Simulation summary

Ga$_{3}$IrRhNiTi$_{3}$ (space group #174) was studied in r2SCAN, where its interband imaginary permittivity ε″ at 3 eV equals 19 and its interband imaginary permittivity ε″ at 5 eV equals 10.

Within r2SCAN, Zn$_{4}$PdHf (space group #191) is found to have an interband imaginary permittivity ε″ at 3 eV of 13 and an interband imaginary permittivity ε″ at 5 eV of 8.0.

Within r2SCAN+U+rVV10 shifted to the HSE06 gap, Mn3SnCl8 (space group R-3m) is found to have a refractive index extrapolated to infinite wavelength of 1.92, an electronic dielectric constant of 3.67, a refractive index at 589 nm of 1.97, a long-wavelength Δn of 0.083, an optical anisotropy Δn (589 nm) of 0.091 and a V-number of 25.

MoLi$_{3}$Cl$_{6}$ (space group #163) was studied in r2SCAN+U shifted to the HSE06 gap, where its refractive index extrapolated to infinite wavelength equals 1.85, its electronic dielectric constant equals 3.41, its refractive index at 589 nm equals 1.89, its long-wavelength Δn equals 0.018, its optical anisotropy Δn (589 nm) equals 0.021 and its V-number equals 29.

Within r2SCAN+rVV10, cadmium antimonide (CdSb) (space group #61) is found to have an electron density-of-states effective mass of 0.65 m₀, a N$_{C}$ (300 K) of 1.3e+19 cm^-3, a splitting between the lowest and second-lowest conduction bands of 0.28 eV, a hole effective mass of 0.23 m₀, a density of states effective mass of holes of 0.44 m₀ and a N$_{v}$ at 300 K of 7.4e+18 cm^-3. Experimentally, CdSb (Pbca) has a hole mass of 0.1 m_e (300 K).

Within r2SCAN, Ga$_{4}$Co$_{2}$Hf$_{3}$ (space group #174) is found to have a maximum sphere-projected spin moment of 0.85 μ_B.

CoFr$_{3}$F$_{6}$ (space group #2) was studied in r2SCAN+U, where its cell volume per atom equals 22 Å³ per atom.

PdNiMg$_{4}$La$_{2}$ (space group #38) was studied in r2SCAN, where its plasma frequency ω$_{p}$ equals 3.10 eV, its root mean square (RMS) electron velocity on the Fermi surface equals 3.78 ×10⁵ m/s, its ρ$_{0λ}$ product equals 21.3 ×10⁻¹⁶ Ω m², its plasma frequency along the direction where it is lowest equals 2.10 eV, its largest principal plasma frequency equals 4.04 eV and its product of resistivity and electron mean free path along the most favourable axis equals 13.6 ×10⁻¹⁶ Ω m².

FeCdCl$_{14}$ (space group #1) was studied in r2SCAN+rVV10, where its Cd 4d PDOS per atom integrated over occupied states equals 10, its occupied Cd 4d band centre relative to the VBM equals -6.90 eV, its Fe 3d PDOS per atom integrated over occupied states equals 6.0, its occupied Fe 3d band centre relative to the VBM equals -3.76 eV, its Cl 3p PDOS per atom integrated over occupied states equals 5.1 and its occupied Cl 3p band centre relative to the VBM equals -2.08 eV.

Pa$_{3}$ThO$_{8}$ (space group #166) was studied in r2SCAN, where its ΔE$_{f}$ equals -3.9 eV atom⁻¹.

Al$_{5}$V$_{4}$ (space group #12) was studied in r2SCAN, where its N(E$_{F}$) equals 0.38 per eV per atom.

Within r2SCAN, Sc4Ge2Sb (space group I-42d) is found to have a ⟨q$_{Bader}$⟩(Sc) of 1.47 e, a ⟨q$_{Bader}$⟩(Ge) of -2.05 e and a ⟨q$_{Bader}$⟩(Sb) of -1.80 e.